Q: What does LAK give for Hf1 S1 Sn1 Te3 [Pm] (remark: doubtful: it includes the strain energy of another functional's geometry)?
A: The energy of mixing from HfSnS4 and HfSnTe4 in the P2/m structure is -38.60 meV/atom.